Task: estimate the HISS result for a defect pair of an oxygen-on-arsenic substitution and the hydrogen interstitial in As1 Ga1 (spin magnetic moments of 1 and 0 μB in charge states +1 and 0, respectively, metastable in charge state 0) (remark: one charge is never the lowest (negative U); it has rearranged away from the named sites; one vibration describes it poorly; from an extrapolated curve; such barriers missed their lab check, and real ones can be far lower).
Answer: Marcus barrier for hole capture in charge state 0 0.00 eV

Q: What does DD-r2SCAN give for the nitrogen interstitial in ordered Hf0.5Zr0.5O2 (Pc) (spin magnetic moments of 0 and 1 μB in charge states -1 and -2, respectively) (remark: one charge is never the lowest (negative U); the host also self-traps holes; from an extrapolated curve; such barriers missed their lab check, and real ones can be far lower)?
A: The Marcus barrier for hole capture in charge state -2 is 0.15 eV.

Q: What does HSE06 hybrid DFT give for a defect pair of a tin-on-gallium substitution and a gallium monovacancy in monoclinic Ga1 In1 O4 Zn1 (P2/m) (cation-ordered cell, M = 2 μB at charge 0, M = 1 μB at charge -1) (remark: one charge is never the lowest (negative U); the spin is unsure; the carrier changes its orbital on the way; such barriers missed their lab check, and real ones can be far lower)?
A: The electron capture barrier from Marcus theory (initial charge state 0) is 0.24 eV and the Marcus barrier for hole capture in charge state -1 is 0.00 eV.

Q: What does DD-r2SCAN give for Sn on Hf's site next to Ta on Hf's site in monoclinic HfO2 (P21/c) (net spin 1 μB at charge 0 and 0 μB at charge -1) (remark: one charge is never the lowest (negative U); such barriers missed their lab check, and real ones can be far lower)?
A: The electron capture barrier from Marcus theory (initial charge state 0) is 0.16 eV.

Q: What does DD-r2SCAN give for an arsenic-on-zirconium substitution in monoclinic ZrO2 (P21/c) (spin magnetic moments of 0 and 1 μB in charge states +1 and 0, respectively) (remark: one charge is never the lowest (negative U); one vibration describes it poorly; the carrier changes its orbital on the way; such barriers missed their lab check, and real ones can be far lower)?
A: The electron capture barrier from Marcus theory (initial charge state +1) is 0.05 eV.

Task: estimate the HISS result for a defect pair of a beryllium-on-gallium substitution and an oxygen monovacancy in beta-Ga2O3 (C2/m) (Ga site: 4-fold O coordination, mean distance 1.84 Å, O site: 3-fold Ga coordination, mean distance 1.91 Å, net moment 1 μB (q = 0) and 0 μB (q = -1), metastable geometry for q = -1) (remark: one charge is never the lowest (negative U); the host also self-traps holes; from an extrapolated curve; such barriers missed their lab check, and real ones can be far lower).
Answer: Marcus barrier for hole capture in charge state -1 0.90 eV

Task: estimate the HISS result for Zn on Al's site next to a vacancy of Al in wurtzite AlN (P63mc) (net spin 2 μB at charge -2 and 1 μB at charge -3, in a metastable form at charge -3) (remark: the pair isn't bound at some charges; such barriers missed their lab check, and real ones can be far lower).
Answer: electron capture barrier from Marcus theory (initial charge state -2) 1.46 eV and Marcus barrier for hole capture in charge state -3 1.91 eV

Q: What does HSE06 hybrid DFT give for scandium on a lattice site in diamond (C) (spin magnetic moments of 1 and 0 μB in charge states 0 and -1, respectively) (remark: the carrier changes its orbital on the way; such barriers missed their lab check, and real ones can be far lower)?
A: The Marcus barrier for hole capture in charge state -1 is 1.34 eV.